Li2CuO2 (Immm): calculated and measured properties

### Density
| source | value | notes |
|---|---|---|
| HSE06+D3 | 3.93 g/cm³ | calculated |
| r²SCAN+U+rVV10 | 3.78 g/cm³ | calculated |
| r²SCAN+U | 3.74 g/cm³ | calculated |
| r²SCAN+rVV10 | 3.79 g/cm³ | calculated |
| PBE | 3.606 g/cm³ | calculated |
| LDA | 3.913 g/cm³ | calculated |
| HSE06 | 3.74 g/cm³ | calculated |
| r²SCAN | 3.75 g/cm³ | calculated |
| PBEsol | 3.733 g/cm³ | calculated |
| PBE+D3 | 3.78 g/cm³ | calculated |
| experiment | 3.68 g/cm³ | single crystal, X-ray diffraction |